DFT results

| Compound | System | Functional | Remark | Result |
|---|---|---|---|---|
| m-ZrO2 (space group P21/c) with substitutional La at 6.25% and Ga at 6.25% of cation sites plus charge-compensating vacancies at 3.12% of O sites | relaxed lattice parameters and positions (zero stress), one Zr28La2Ga2O62 SQS, no configurational averaging | DFT (LDA) | - | tr(ε^S)/3 (static, relative) 21.6; lowest principal low-frequency permittivity at constant strain, electronic plus ionic 18.1; intermediate principal static κ at fixed strain 22.5; ε_max^S (static, largest principal value) 24.2 |
| monoclinic (P21/c) HfO2 with Sr on 6.25% of the cation sites and compensating vacancies on 3.12% of the O sites | clamped to the polar phase's (001) plane at -2% biaxial strain, in its own lowest orientation, one quasi-random Hf30Sr2O62 cell | DFT-PBEsol | not checked against measurements | tr(ε^S)/3 (static, relative) 18.2; out-of-plane static permittivity at fixed strain, long axis along the film normal and twofold axis in plane 15.8; one third of the trace of the optical dielectric tensor 4.89; lowest principal low-frequency permittivity at constant strain, electronic plus ionic 15.4; intermediate principal static κ at fixed strain 18.5; ε_max^S (static, largest principal value) 20.6 |